Computed values

* interstitial oxygen in low-density amorphous InGaZnO4 (5.24 g/cm³), at a site where it rests at charge 0 as a peroxide ion, with O bonded to In at 2.15 Å, In at 2.43 Å, and O bonded to In at 2.15 Å, In at 2.23 Å, Fermi level at the conduction band minimum, against ½O2: hybrid DFT (HSE06) (remark: a learned potential made the glass; not checked against measurements, and a related check on crystals missed; one site in one model) formation energy in charge state 0 0.85 eV
* Mo(CH2CHCH2) adsorbed on the Mo (111) facet: rev-vdW-DF2 (remark: this method missed its lab check) formation energy E_f with respect to solid molybdenum and gaseous CH4 and H2 1.51 eV
* surface-bound Ru(c-CCHCHCHCHCH) on Ru (0001): r2SCAN+rVV10//rev-vdW-DF2 (remark: the same calculation in rev-vdW-DF2 missed its lab check) formation energy E_f with respect to solid ruthenium and gaseous CH4 and H2 6.70 eV
* H adatom on Ir(211) precovered with 3.7 O atoms per nm², 1.09 nm² cell: rev-vdW-DF2 (remark: this method missed its lab check on clean surfaces) energy of formation from H2(g) -0.45 eV, adsorption energy relative to that on the clean surface (positive = destabilized) 0.32 eV
* CH3C(CH)OH adsorbed on the Rh (211) facet: RPBE//rev-vdW-DF2 (remark: the same calculation in rev-vdW-DF2 missed its lab check) E_form (ref. CH4(g), H2O(g), H2(g)) 3.30 eV